First-principles data

- cubic LaAgAu2 (space group No. 225): r2SCAN real part ε1 of the complex permittivity for 633 nm light -4.7, ε″(633 nm) 12
- trigonal BaLaCu2As2 (space group No. 164): r2SCAN real part ε1 of the complex permittivity for 633 nm light 12, ε″(633 nm) 19
- hexagonal ZnIn6Sb2 (space group No. 189): r2SCAN+rVV10 real part ε1 of the complex permittivity for 633 nm light -32, ε″(633 nm) 39
- orthorhombic Pd2SnP (space group No. 62): r2SCAN real part ε1 of the complex permittivity for 633 nm light -6.4, ε″(633 nm) 24
- monoclinic ScCu2Au8 (space group No. 12): r2SCAN real part ε1 of the complex permittivity for 633 nm light -9.5, ε″(633 nm) 17
- tetragonal TiNbMo2 (space group No. 123): r2SCAN real part ε1 of the complex permittivity for 633 nm light -2.9, ε″(633 nm) 20
- orthorhombic Ni5Al3 (space group No. 65): r2SCAN real part ε1 of the complex permittivity for 633 nm light -9.4, ε″(633 nm) 19
- rhombohedral Pt2CuIn4 (space group No. 166): r2SCAN real part ε1 of the complex permittivity for 633 nm light -13, ε″(633 nm) 12
- orthorhombic Hf4BN2 (space group No. 63): r2SCAN real part ε1 of the complex permittivity for 633 nm light -0.91, ε″(633 nm) 17
- orthorhombic Cu3Au8In2 (space group No. 65): r2SCAN real part ε1 of the complex permittivity for 633 nm light -16, ε″(633 nm) 8.6
- Pd2Pt5Al (space group Pbam): r2SCAN real part ε1 of the complex permittivity for 633 nm light -17, ε″(633 nm) 25
- YMgRhIn3 (space group Pmma): r2SCAN real part ε1 of the complex permittivity for 633 nm light 1.5, ε″(633 nm) 31
- Sr2IrSi2 (space group C2/m): r2SCAN real part ε1 of the complex permittivity for 633 nm light 3.8, ε″(633 nm) 12
- hexagonal V4SnC2As (space group No. 187): r2SCAN real part ε1 of the complex permittivity for 633 nm light -0.02, ε″(633 nm) 17
- Ta2TeSe2 (space group P21/m): r2SCAN real part ε1 of the complex permittivity for 633 nm light 10, ε″(633 nm) 7.2
- cubic TaCo4Zn (space group No. 216): r2SCAN real part ε1 of the complex permittivity for 633 nm light -3.4, ε″(633 nm) 24